Simulation summary

r2SCAN+D3(BJ)-ATM gives Na at the Sr position (site 2 of 2) in Sr$_{4}$RuGaO$_{8}$ (Cmmm) (25% Na doping) (remark: not the ground state) a total spin magnetic moment of the cell of 2 μ_B and a highest spin moment of any atom of 1.248 μ_B.
PBEsol gives neutral H at an interstitial site in Ba$_{2}$Sr$_{3}$Ga$_{5}$Sn (P$\bar{6}$m2) (pure-element reservoirs, 33-atom supercell) an E$_{f}$ of 0.0 eV.
PBEsol gives Hf$_{3}$PtCu$_{2}$Zn$_{3}$ (P$\bar{6}$2m) a bulk modulus K of 149 GPa.
HSE12s gives RhTeBr (P2$_{1}$/m) a calculated band gap of 1.0 eV.